| Formula | Space group | Theory | Remark | Result |
|---|---|---|---|---|
| cesium vanadium bromide CsVBr3 | #194 | HSE06 | - | calculated minimum vertical gap between the valence and conduction bands 4.17 eV |
| MnRhTaO6 | P42nm | HSE06 | - | calculated minimum vertical gap between the valence and conduction bands 2.32 eV; calculated band gap in the presence of spin-orbit coupling 2.16 eV |
| Ag3AsSe4 | #121 | HSE06 | - | calculated minimum vertical gap between the valence and conduction bands 0.62 eV; calculated band gap in the presence of spin-orbit coupling 0.53 eV; calculated smallest same-k valence-to-conduction gap with SOC 0.53 eV |
| sodium strontium lanthanum selenide NaSr2LaSe4 | #10 | HSE06 | - | calculated minimum vertical gap between the valence and conduction bands 2.24 eV; calculated band gap in the presence of spin-orbit coupling 2.11 eV; calculated smallest same-k valence-to-conduction gap with SOC 2.11 eV |
| potassium dysprosium yttrium oxide K3DyY2O6 | #12 | HSE06 | 4f levels left out | calculated minimum vertical gap between the valence and conduction bands 5.69 eV |
| barium antimonide Ba5Sb4 | #64 | HSE06 | - | calculated minimum vertical gap between the valence and conduction bands 1.11 eV; calculated band gap in the presence of spin-orbit coupling 0.70 eV; calculated smallest same-k valence-to-conduction gap with SOC 1.04 eV |
| thallium calcium zirconium fluoride TlCaZrF7 | #63 | HSE06 | - | calculated minimum vertical gap between the valence and conduction bands 6.78 eV; calculated band gap in the presence of spin-orbit coupling 6.42 eV; calculated smallest same-k valence-to-conduction gap with SOC 6.48 eV |
| sodium yttrium bismuth selenide Na3YBi2Se6 | #12 | r2SCAN+rVV10 | - | calculated minimum vertical gap between the valence and conduction bands 2.37 eV; calculated band gap in the presence of spin-orbit coupling 1.51 eV |